Computed values

| Crystal | System | Functional | Remark | Bader charge of Rb in the initial-state minimum before the hop [e] | net spin moment at the initial site of the migration path [Bohr magnetons] | Distance from Rb to its nearest atom at the start of migration [Å] | Host strain energy at the start of the migration path [eV] |
|---|---|---|---|---|---|---|---|
| an extra Rb atom in porous organosilicate glass (SiCOH) with two methyl groups to three Si | charge +1, mean over cells | r2SCAN | the glass is a bond-switching model | 0.93 | 0.0 | 2.94 | 0.30 |